We ran optB88-vdW on rev-vdW-DF2 geometries on an ordered monolayer of the phosphonic acid C18H39O3P (R-PO(OH)2 → RPO3H* + ½ H2, R = octadecyl) on adsorbate-free Ir(111) surface (remark: not checked against measurements; a thicker slab probably binds a little more strongly; a small difference, which magnifies errors; at one density or more, a proton has passed between the heads, so the equation gives their average form) and found that its energy change per molecule added on taking the packing density from 3.93 to 4.49 per nm² (negative if energy is released) is -2.4 eV and its energy change per molecule added on taking the packing density from 4.49 to 5.24 per nm² (negative if energy is released) is -2.9 eV. We ran BEEF-vdW on rev-vdW-DF2 geometries on an ordered monolayer of the sulfonic acid C6H6O3S (R-SO3H → RSO3* + ½ H2, R = phenyl) on unfunctionalized TiN(100) (remark: not checked against measurements; a small difference, which magnifies errors) and found that its energy change per molecule added on taking the packing density from 3.20 to 3.74 per nm² (negative if energy is released) is -1.2 eV and its energy change per molecule added on taking the packing density from 3.74 to 4.48 per nm² (negative if energy is released) is -0.6 eV. When an ordered monolayer of the thiol C10H5F17S (R-SH → RS* + H*, R = 1H,1H,2H,2H-perfluorodecyl, H* on a surface anion) on unpassivated (010) face of β-Ga$_{2}$O$_{3}$ is calculated with optB88-vdW on rev-vdW-DF2 geometries (remark: not checked against measurements; the uncoated surface has a lower, rebuilt form; a small difference, which magnifies errors), the energy change per molecule added on taking the packing density from 1.46 to 2.91 per nm² (negative if energy is released) is -3.1 eV. We ran rev-vdW-DF2 on an ordered monolayer of the carboxylic acid C19H38O2 (R-COOH → RCOO* + ½ H2, R = octadecyl) on adsorbate-free Pd(111) surface (remark: not checked against measurements; r2SCAN+rVV10's magnetism here may be an artefact; a small difference, which magnifies errors) and found that its energy change per molecule added on taking the packing density from 3.81 to 4.36 per nm² (negative if energy is released) is -1.8 eV and its energy change per molecule added on taking the packing density from 4.36 to 5.09 per nm² (negative if energy is released) is -0.7 eV. We ran rev-vdW-DF2 on an ordered monolayer of the sulfonic acid C18H38O3S (R-SO3H → RSO3* + H*, R = octadecyl, H* on a surface anion) on bare (001) surface of the monoclinic polymorph of ZrO$_{2}$ (remark: not checked against measurements; the surface may rebuild to a lower form; a small difference, which magnifies errors; at one density or more, includes a rearrangement of the surface) and found that its energy change per molecule added on taking the packing density from 2.48 to 3.73 per nm² (negative if energy is released) is -4.3 eV. When an ordered monolayer of the sulfonic acid C4H10O3S (R-SO3H → RSO3* + ½ H2, R = butyl) on unfunctionalized RuAl(110) is calculated with r2SCAN+rVV10 on rev-vdW-DF2 geometries (remark: not checked against measurements; r2SCAN+rVV10's magnetism here may be an artefact; a small difference, which magnifies errors), the energy change per molecule added on taking the packing density from 3.19 to 3.99 per nm² (negative if energy is released) is -1.7 eV. When an ordered monolayer of the alcohol C10H5F17O (R-OH → RO* + H*, R = 1H,1H,2H,2H-perfluorodecyl, H* on a surface anion) on bare monoclinic HfO2(001) is calculated with r2SCAN+rVV10 on rev-vdW-DF2 geometries (remark: not checked against measurements; the surface may rebuild to a lower form; a small difference, which magnifies errors), the energy change per molecule added on taking the packing density from 2.53 to 3.79 per nm² (negative if energy is released) is -2.7 eV. When an ordered monolayer of the phosphonic acid C8H19O3P (R-PO(OH)2 → RPO3H* + H*, R = octyl, H* on a surface anion) on unfunctionalized MgO(100) is calculated with optB88-vdW on rev-vdW-DF2 geometries (remark: not checked against measurements; a small difference, which magnifies errors; at one density or more, protons moved, so the layer isn't quite the equation's product; at one density or more, the molecules pull a cation off the surface, and may etch it), the energy change per molecule added on taking the packing density from 3.79 to 4.55 per nm² (negative if energy is released) is -5.7 eV. When an ordered monolayer of the amine C10H6F17N (R-NH2 → RNH2*, R = 1H,1H,2H,2H-perfluorodecyl) on adsorbate-free Ag(111) surface is calculated with rev-vdW-DF2 (remark: not checked against measurements; a small difference, which magnifies errors), the energy change per molecule added on taking the packing density from 2.32 to 2.78 per nm² (negative if energy is released) is -1.0 eV and the energy change per molecule added on taking the packing density from 2.78 to 3.47 per nm² (negative if energy is released) is -1.2 eV. When an ordered monolayer of the aminosilane C8H21NSi (O-H* + R-SiMe2(NMe2) → O-SiMe2R* + HNMe2, R = butyl) on hydroxylated α-Al$_{2}$O$_{3}$(1$\bar{1}$02) surface, 4.1 terminal OH groups and 4.1 bridging OH groups per nm² is calculated with r2SCAN+rVV10 on rev-vdW-DF2 geometries (remark: not checked against measurements; a small difference, which magnifies errors), the energy change per molecule added on taking the packing density from 2.05 to 2.74 per nm² (negative if energy is released) is -0.7 eV. We ran optB88-vdW on rev-vdW-DF2 geometries on an ordered monolayer of the amine C8H19N (R-NH2 → RNH2*, R = octyl) on bare Re(0001) (remark: not checked against measurements; a small difference, which magnifies errors) and found that its energy change per molecule added on taking the packing density from 3.81 to 4.36 per nm² (negative if energy is released) is -0.9 eV and its energy change per molecule added on taking the packing density from 4.36 to 5.08 per nm² (negative if energy is released) is -1.5 eV. When an ordered monolayer of the carboxylic acid C12H22O2 (R-COOH → RCOO* + H*, R = undec-10-enyl, H* on a surface anion) on TiO$_{2}$(101) (anatase, clean surface) is calculated with rev-vdW-DF2 (remark: not checked against measurements; a small difference, which magnifies errors), the energy change per molecule added on taking the packing density from 2.58 to 3.45 per nm² (negative if energy is released) is -2.3 eV and the energy change per molecule added on taking the packing density from 3.45 to 5.17 per nm² (negative if energy is released) is -1.7 eV.